DFT results

a free-standing (-111) film of 6 cation layers cut from monoclinic (P21/c) ZrO2, with 2 H2O taken up on each face, doped with 1 Al for Zr and 1 interstitial H per 44 Å² cell, dopants in the second cation layer by r2SCAN+rVV10 (remark: not checked against measurements) → average bond-vector distortion on doping, cation layer 1 counted from the dopant side 0.11 Å, average bond-vector distortion on doping, cation layer 2 counted from the dopant side 0.24 Å, average bond-vector distortion on doping, cation layer 3 counted from the dopant side 0.06 Å, average bond-vector distortion on doping, cation layer 4 counted from the dopant side 0.01 Å, average bond-vector distortion on doping, cation layer 5 counted from the dopant side 0.00 Å, average bond-vector distortion on doping, cation layer 6 counted from the dopant side 0.00 Å